DFT results

Crystal, Symmetry, System, Method, Remark, Substitution energy [eV]
Hf2Ni12P7, P-6, "Zr substituting for Hf (18-fold site), 1 in 4", DFT-r2SCAN, -, -0.45
tetragonal Nb2RhCo2, P4/mbm, "substitutional Ni on the Rh site (Ni_Rh), site fraction 1/6", DFT-HSE06, -, 1.11
wurtzite ZnS, -, "substitutional Hf on the Zn site (Hf_Zn), site fraction 1/18", DFT-PBEsol, -, 1.70
hexagonal Mg2LaZn3, P6/mmm, "substitutional Cu on the Mg site (Cu_Mg), site fraction 1/12", vdW-DF-C09, doubtful: it includes the strain energy of another functional's geometry, -0.26